Task: estimate the transition-state theory on rev-vdW-DF2//r2SCAN+rVV10 result for the reaction MoOCl3* + H2 → MoHOCl2* + HCl on amorphous SiO2 surface of 4.1 OH/nm² carrying the O-MoOCl3* product of the MoOCl4 step O-H* + MoOCl4 → O-MoOCl3* + HCl (1.45 nm² cell, gas at 10 Pa) (remark: not checked against measurements; one patch of a glass that a learned potential made; the slab has a lower form).
Answer: Arrhenius activation energy of the reaction from the adsorbed state (250 °C) 1.27 eV, log10 of the rate constant of the reaction from the adsorbed state in s⁻¹ (250 °C) -3.3, log10 of the reverse rate constant in s⁻¹ (250 °C) 6.4, Arrhenius activation energy of desorption of the gaseous product (250 °C) 0.27 eV, log10 of the rate constant of desorption of the gaseous product in s⁻¹ (250 °C) 12.1 and log10 of the reaction probability per collision (250 °C) -15.2

Q: What does transition-state theory on optB88-vdW//r2SCAN+rVV10 give for the reaction HfCp(NMe2)3 → C11H22HfN3* + H* (by C-H scission; HfCp(NMe2)3 = (cyclopentadienyl)tris(dimethylamido)hafnium) at a full inhibitor layer of methanesulfonic acid (bound by MeSO3H → CH3SO3* + ½ H2; 5.7 per nm²) on bare ruthenium(0001) (1.57 nm² cell, gas at 10 Pa) (remark: not checked against measurements; a higher saddle may lie on the way; an inhibitor lifts off the surface, over an unknown barrier; includes a rearrangement of the surface; the inhibitors move aside, over an unknown barrier; with estimated vibrations)?
A: The Arrhenius activation energy of the reaction from the adsorbed state (250 °C) is 0.86 eV, the log10 of the rate constant of the reaction from the adsorbed state in s⁻¹ (250 °C) is 0.1 and the log10 of the reaction probability per collision (250 °C) is -11.3.

Task: estimate the transition-state theory on HSE06-D3(BJ)//r2SCAN+rVV10 result for the reaction N-H* + HfCp(NMe2)3 → N-Hf(C5H5)(NMe2)2* + HNMe2 (HfCp(NMe2)3 = (cyclopentadienyl)tris(dimethylamido)hafnium) at a full inhibitor layer of acetic acid (bound by AcOH + NH2* → C2H3O2* + NH3; 4.3 per nm²) on amorphous Si3N4 film surface with NH2 and NH site densities of 4.3 and 4.3 nm⁻², respectively (1.16 nm² cell, gas at 10 Pa) (remark: not checked against measurements; from a constrained structure, not a true saddle; its edge-sharing tetrahedra may be unusually reactive; one patch of a glass that a learned potential made; the slab has a lower form; with estimated vibrations).
Answer: Arrhenius activation energy of the reaction from the adsorbed state (250 °C) 2.17 eV, log10 of the rate constant of the reaction from the adsorbed state in s⁻¹ (250 °C) -9.9 and log10 of the reaction probability per collision (250 °C) -23.8

Task: estimate the transition-state theory on rev-vdW-DF2//r2SCAN+rVV10 result for the reaction Ru(tmm)(CO)3 → Ru(tmm)(CO)2* + CO* (Ru(tmm)(CO)3 = tricarbonyl(trimethylenemethane)ruthenium) at a full inhibitor layer of butanethiol (bound by BuSH → C4H9* + S* + ½ H2; 2.7 per nm²), less one molecule per cell, on bare tungsten(110) (1.48 nm² cell, gas at 10 Pa) (remark: not checked against measurements; an unconfirmed saddle; the inhibitors move aside, over an unknown barrier; with estimated vibrations).
Answer: Arrhenius activation energy of the reaction from the adsorbed state (250 °C) 1.00 eV, log10 of the rate constant of the reaction from the adsorbed state in s⁻¹ (250 °C) 3.5, log10 of the reverse rate constant in s⁻¹ (250 °C) 5.9 and log10 of the forward rate per site in s⁻¹, ignoring the reverse reaction (250 °C) 3.4